DFT results

According to HSE06, rhombohedral Zn3HgSe2Te2 in R3m, rhombohedral has a calculated max. energy gap near E_F of 0.475 eV and a calculated gap between the highest occupied and lowest unoccupied levels of 0.475 eV.

At the HSE06+D3 level, orthorhombic GaAlAu2S4 in I222, orthorhombic shows a Hill shear modulus of 15.15 GPa, a Young's modulus (Voigt–Reuss–Hill average) of 37.69 GPa, a mixing energy relative to AuAlS2 and AuGaS2 in the Ibam structure of 1.854 meV atom⁻¹ and a Poisson's ratio ν_H in the Hill approximation of 0.244.

At the HSE06 level, a (1 0 1)-oriented surface of tetragonal HgAg2I4 in I-42m, tetragonal (11.3 Å film) shows a ⟨d_NN⟩ of 2.785 angstrom, an extent of the slab's atomic coordinates along the surface normal of 10.46 angstrom and a shortest interatomic contact of 2.755 angstrom.

According to r²SCAN, a (0 0 1)-oriented surface of orthorhombic Pd2Co in Immm, orthorhombic (8.1 Å film) has a workfunction of 4.42 eV.

According to HSE06, a (1 0 0)-oriented surface of tetragonal Zn2HgTe3 in I-4m2, tetragonal (8.8 Å film) has a calculated electronic band gap of 1.97 eV.

According to BEEF-vdW, a Ca_V center in A15 CoV3 (1 in 24) has a substitution energy E_sub of 3.89 eV.

At the vdW-DF3-opt2 level, a (0 0 1)-oriented surface of monoclinic In2Mg in C2/c, monoclinic (6.9 Å film) (remark: doubtful: it includes the strain energy of another functional's geometry) shows a γ_surf of 0.66 J m-2.

At the r2SCAN+D3(BJ) level, Se3S5 in P1 shows a hole effective mass m_h* harmonically averaged over directions of 0.902 m0 and a mixing enthalpy (reference states: Se and S, both in space group C2221) of 20.84 meV atom⁻¹.

According to vdW-DF-cx, the (10-10) surface of MgAu2Ga in P63/mmc (3.8 Å film) (remark: doubtful) has a density of states N(E) averaged over approximately E_F ± 0.2 eV of 0.328 states/eV per atom.

At the r²SCAN level, a neutral V_P center in orthorhombic GaBNP in Pmc2_1, orthorhombic (32-atom cell) (remark: doubtful: the result may have an error that comes from the set-up or the analysis) shows a mean radial shift ⟨Δr⟩ of the defect's first neighbours (negative if inward) of 0.319 angstrom.

At the r²SCAN level, rhombohedral ordered Hg0.5Zn0.5S in R3m, rhombohedral shows a calculated electronic band gap of 0.78 eV.

At the PBEsol level, Pd substituting for Au (site 1 of 3) in PtAu3 in Pmm2 (1 in 24) shows a substitution energy E_sub of -0.26 eV.